{"formula": "Zn4RbP3 (103) surface", "sg": "P4/mmm", "xc": "r2SCAN+rVV10", "surface energy σ [J/m^2]": 0.54}
{"formula": "ZnAlPS", "sg": "Pmn21", "xc": "HSE06", "cell volume per atom [Å³/atom]": 20.2}
{"formula": "GaMg2AsN4", "sg": "Pmn2_1", "xc": "DD-r2SCANH with spin-orbit coupling", "calculated energy gap [eV]": 4.28}
{"formula": "Sc5Sb3", "sg": "P63/mcm", "xc": "r2SCAN, with independent particles", "Im(ñ) of the film at 365 nm": 2.22, "optical constant n of the film at a wavelength of 365 nm": 2.80}